Simulation summary

We ran r²SCAN+U on CaCo3O13P3 (space group P21/m, no. 11) (element: O, face: (0 0 1)) and found that its formation energy of a surface O vacancy is 0.42 eV.
When GdKO8W2 (space group C2/c, no. 15) is calculated with r²SCAN+U, the formation energy of a surface O vacancy is 4.56 eV.
When johachidolite AlB3CaO7 (element: O, face: (2 0 1)) is calculated with DFT-r2SCAN, the formation energy of a surface O vacancy is 5.99 eV.
We ran DFT-r2SCAN on Ca6O8Pb (space group Fm-3m, no. 225) and found that its formation energy of a surface O vacancy is 2.38 eV.